Computed values

crystal; symmetry; system; method; remark; result
gas-phase electron-impact dissociative ionization e + TaCl₅(AsH₃) → TaCl₄(AsH₃)⁺ + Cl + 2e; -; -; CCSD(T)//ωB97X-D3(BJ); not checked against measurements; thermochemical threshold Eth(0 K) 10.47 eV
gas-phase ion-pair formation e⁻ + SbH2(SMe) → SbH2⁻ + SMe⁺ (rearranged) + e⁻; -; -; ωB97M-V//ωB97X-D3(BJ); not checked against measurements; thermochemical threshold Eth(0 K) 8.87 eV
reaction Zr(C₂H₄)Cl₃* → ZrCl₃* + C₂H₄* on Al-terminated D0₂₃-ZrAl₃(110); -; -; r²SCAN+rVV10//rev-vdW-DF2; this method puts whole depositions too far uphill; reaction energy at infinite separation of the adsorbed species 0.71 eV
a-In–Ga–Zn–O with cation ratio In:Ga:Zn = 5:1:3; -; "Zn atom (bonded to 4 O; to 5 O without the defect; 2.36 Å from the defect) at an O vacancy holding one H (charge +1; as H on metal; the missing O was bonded to 2 In and 2 Zn; nearest metals In at 1.9 Å, Zn at 2.0 Å, Zn at 2.4 Å, In at 2.6 Å and Ga at 3.5 Å)"; r²SCAN; "such values missed their lab check; a learned potential made the glass"; "⁶⁷Zn quadrupole coupling C_Q (eQV_zz/h) -18.9 MHz; EFG asymmetry parameter η 0.68"
a-InGaZnO₄ (cooling rate 3 K/ps); -; O atom (bonded to 1 In and 2 Ga at 1.86 to 2.15 Å), defect-free, melt-quenched sample 6; r²SCAN; "such values missed their lab check; a learned potential made the glass"; "C_Q (e²qQ/h) of ¹⁷O 4.00 MHz; EFG asymmetry parameter η 0.71"
α-cristobalite SiO₂(101) terminated by 4.9 non-geminal single silanol groups per nm²; -; "reaction O-GaEt2* + O3 → O-GaEt(CH2CH2-OOOH)* (oxidant's insertion; following O-H* + GaEt3 → O-GaEt2* + C2H6; the grafted Ga is bonded to one O and one OH of the surface), 1.63 nm² surface cell"; HSE06-D3(BJ)//r²SCAN+rVV10; "not checked against measurements; a higher saddle may lie on the way; a lower path may exist; an electron probably moves on adsorption; one determinant describes ozone poorly; the surface has already gained unpaired spins"; ΔE‡ (from the adsorbed state) 0.96 eV
C₂H₅ on CO-precovered Ir(111) (7.8 CO/nm²); -; surface cell area 1.03 nm²; rev-vdW-DF2; the layer rearranges into a higher form than its reference, and a lower one may exist; "Bader charge on the adsorbate (net) -0.04 e; change in surface work function after adsorption -0.26 eV; upper end of the adsorbate's harmonic vibrational spectrum 3062 cm-1"
amorphous Si3N4 with 4.3 NH2 and 4.3 NH per nm²; -; reaction NH2* + H2O2 → OOH* + NH3 (surface group's replacement), 1.16 nm² supercell; transition-state theory on r²SCAN+rVV10; "not checked against measurements; its edge-sharing tetrahedra may be unusually reactive; one patch of a glass that a learned potential made"; "log_10 r for barrier crossing from the gas phase (r in s⁻¹ per unoccupied site, p = 1 Torr, T = 200 °C) -1.6; log_10 r for barrier crossing from the gas phase (r in s⁻¹ per unoccupied site, p = 1 Torr, T = 300 °C) -1.3; log_10 r for barrier crossing from the gas phase (r in s⁻¹ per unoccupied site, p = 1 Torr, T = 400 °C) -1.1; log10(k/s⁻¹) from the adsorbed state at 100 °C -3.7; log10(k/s⁻¹) from the adsorbed state at 200 °C -0.5; log10(k/s⁻¹) from the adsorbed state at 300 °C 1.7"
SiO₂ on pseudomorphic Si₀.₇₅Ge₀.₂₅(001) with the in-plane lattice constant of Si; -; Si dangling bond (backed by two Si and one Ge, a model of the Pb1 centre) near the interface, 1.0 Å into the Si0.75Ge0.25 from interface 1, total charge 0, reaction: Si• + H2S → Si-SH + H; r²SCAN; "one path at one site in one model; an end point may not be fully relaxed; not checked against measurements"; "EIS − E(DB⁰) − E(H₂S, gas) 0.05 eV; transition-state energy relative to the isolated neutral dangling bond and gas-phase H₂S 1.78 eV"
Ta₂C; P3̄m1; point defect Bᵢ, energetically preferred site, surrounded by 6 Ta and 2 C, B chemical potential from rhombohedral α-B; r²SCAN; not checked against measurements; solution energy without ZPE correction 0.29 eV
Ga vacancy near the SiO₂/Al₀.₂₅Ga₀.₇₅N interface, polar faces; -; 0.8 Å into the Al0.25Ga0.75N from interface 1, the metal face, (0001), of Al0.25Ga0.75N against SiO2, at a site bonded to 3 N + 1 O; HSE06; "one site in one model; includes a wider rearrangement of the stack; this method missed its lab check"; "E(+2/+1) − EV, with EV of Al₀.₂₅Ga₀.₇₅N 1.98 eV; EC − Et (+2/+1, Al₀.₂₅Ga₀.₇₅N) 1.74 eV; E(+2/+1) − EV, with EV of amorphous SiO₂ 2.96 eV; EC − Et (+2/+1, a-SiO₂) 4.52 eV; E(+1/-2) − EV, with EV of Al₀.₂₅Ga₀.₇₅N 2.20 eV; EC − Et (+1/-2, Al₀.₂₅Ga₀.₇₅N) 1.52 eV"
MgZn3Se4; P-43m; As on Se's site, an ordered alloy, in the growth that favours it most, with chemical potentials relative to the elements of -0.22 eV for As and -1.48 eV for Se; r²SCAN with HSE06 band edges; "the defect may not keep this charge in a larger cell; an unsure finite-size correction; not checked against measurements"; formation energy in the +4 charge state with the Fermi level at the valence band maximum 1.57 eV
In-Ga-O in the amorphous phase (In:Ga at. ratio 3:1); -; "O atom (bonded to 2 In and 1 Ga; 2.90 Å from the defect) at interstitial H (charge +1; as a hydroxyl; nearest metals Ga at 2.4 Å, In at 2.6 Å, In at 2.7 Å, In at 2.9 Å and In at 3.1 Å)"; HSE06 on r²SCAN geometries; "such values missed their lab check; a learned potential made the glass"; C_Q (e²qQ/h) of ¹⁷O 5.11 MHz
the product complex of the gas-phase ligand exchange Pt(CH3)F5 + Al(CH3)3 → Pt(CH3)2F4 + Al(CH3)2F; -; triplet; PBE0-D3(BJ)//ωB97X-D3(BJ); "not checked against measurements; a species has a lower, rearranged form; strong spin-orbit coupling is left out; a species is a high-lying triplet, not what would really form"; ΔH_298 with respect to the isolated reactants -602.5 kJ/mol
an O vacancy near the interface of GeO2 on Ge(001); -; 5.1 Å into the amorphous GeO2 from interface 2, total charge +1, reaction: among the atoms of Ge-H-Ge, a step that breaks Ge-H and forms O-H; HSE06; "one path at one site in one model; a more direct path may be much lower; not checked against measurements"; "Ea (forward) 2.56 eV; reverse activation energy 2.33 eV"
single-layer SnS-type Si₂STe with upper Si/S and lower Si/Te atoms; -; polar distortion turned 90° onto the zigzag axis, polar-phase cell; LDA; "not checked against measurements; the gap closes away from the polar form, so it's sensitive to the k-mesh; the gap closes, so it's sensitive to the k-mesh"; E_tot w.r.t. the polar form 132.91 meV per 4-atom cell
bare, unpassivated (101̄0) GaN; -; "C atom (in C6H16NSi; bonded to H, 2 C and N; one of 2 alike) of reacted SiH3(NiPr2) (split into C6H16NSi (on Ga and N) and H (on Ga)), adsorbed at an areal density of 1.01/nm²"; r²SCAN ΔSCF on r²SCAN+rVV10 geometries; "not checked against measurements; other products may be lower"; "core-level C 1s binding-energy shift (relative to C bonded to H, N and 2 C in gaseous SiH3(NiPr2)) 0.08 eV; initial-state part of the C 1s shift (relative to C bonded to H, N and 2 C in gaseous SiH3(NiPr2)) 1.41 eV; final-state (screening) part of the C 1s shift (relative to C bonded to H, N and 2 C in gaseous SiH3(NiPr2)) -1.33 eV"
amorphous In-Ga oxide (In:Ga = 1:5); -; "O atom (bonded to 1 In and 2 Ga; 2.45 Å from the defect) at interstitial H (charge +1; as a hydroxyl; nearest metals Ga at 2.4 Å, Ga at 2.6 Å, Ga at 2.7 Å, In at 2.8 Å and In at 2.9 Å)"; HSE06 on r²SCAN geometries; "such values missed their lab check; a learned potential made the glass"; C_Q (e²qQ/h) of ¹⁷O 5.50 MHz
amorphous In-Ga-Zn oxide (In:Ga:Zn = 3:1:2); -; "Zn atom (neighbours O at 1.96, 1.98 and 2.00 Å; H at 1.64 Å; nearest metal Zn at 3.05 Å; 1.64 Å from the defect) at interstitial H (charge -1; as H on metal; nearest metals Zn at 1.6 Å, Zn at 1.8 Å, Zn at 3.0 Å, Zn at 3.6 Å and Ga at 3.7 Å)"; LAK on r²SCAN geometries; "such values missed their lab check; a learned potential made the glass; usually not the lowest form at this charge; includes a lasting rearrangement of the glass; the sign means little, as η is near 1"; "⁶⁷Zn quadrupole coupling C_Q (eQV_zz/h) -18.8 MHz; EFG asymmetry parameter η 0.97"
single added water, H₂O or 2OH, in amorphous Ga–Zn–O (Ga:Zn = 1:2 at.); -; relative to water vapour, EF at the CBM; HISS; "a learned potential made the glass; not checked against measurements, and a related check on crystals missed; without dispersion"; "standard deviation over sites beside voids of the formation energy, charge 0, as two hydroxyls 0.41 eV; standard deviation over sites beside voids of the formation energy, charge 0, intact molecule 0.31 eV"
(001)-oriented polar orthorhombic Hf₀.₅Zr₀.₅O₂ film (space group Pca2_1) between two short-circuited RuAl(110) electrodes; -; 8 cation planes thick, ordered alloy, CsCl-type RuAl strained to fit the film, abrupt single-domain model, polarization counted from cubic fluorite, with 1/2 H added for each outermost cation at its top interface, at the top electrode; PBEsol with a finer k-mesh on r²SCAN+rVV10 geometries; "the same calculation in r2SCAN+rVV10 missed its lab check; includes any change in the interface's bonding"; electron barrier change ΔΦn upon polarization switching (away from the electrode minus toward it) -0.41 eV
WS2; -; recoiling S atom, 2H polytype, bonded to 3 W, 150-atom cell at 0 K, at r2SCAN+rVV10's lattice, kicked along [0.7 0.3 -1 0.48], 31° from pointing at a bonded neighbour, on a line that passes 0.8 Å from the S atom 4.4 Å ahead, one trajectory after a recoil of 56.3 eV; r²SCAN molecular dynamics; -; "excess potential energy over the defect-free crystal at t = 39.24 fs 17.09 eV; excess potential energy over the defect-free crystal at t = 58.14 fs 32.65 eV; excess potential energy over the defect-free crystal at t = 89.43 fs 40.23 eV; excess potential energy over the defect-free crystal at t = 133.63 fs 39.52 eV; excess potential energy over the defect-free crystal at t = 197.01 fs 32.36 eV; excess potential energy over the defect-free crystal at t = 293.95 fs 34.09 eV"
bare Ge(100), with buckled dimers (p(2×2)); -; one impact of a neutral 15 eV Ar atom, incident along the normal, aimed at a point 0.1 Å from the middle of the widest gap between the top atoms, on a line that passes 1.88 Å from Ge 1.6 Å below the top and 0.26 Å from Ge 3.0 Å below the top, slab at 0 K, at the moment of the greatest force on the projectile; PBEsol on r²SCAN geometries; "not checked against measurements; one trajectory, not a mean"; P.E. w.r.t. the resting slab and a non-interacting projectile 9.94 eV
zircon-type ZrSiO₄; -; (La_Zr + La_Zr) complex, charge +2, spin 2, about C2 symmetry, nucleus: O with 1 Si at 1.65 Å and 2 Zr at 2.20 to 2.30 Å, 2.3 Å from the atom with the most spin, mean of 2 alike; PBEsol on HSE06 geometries; the defect's images may have set the spin's place; "¹⁷O A_iso -7.34 MHz; axial component of the ¹⁷O hyperfine tensor, (A∥ − A_iso)/2 -10.8 MHz; CQ(¹⁷O) 3.00 MHz; net spin within the atom's Voronoi cell 0.276 electrons"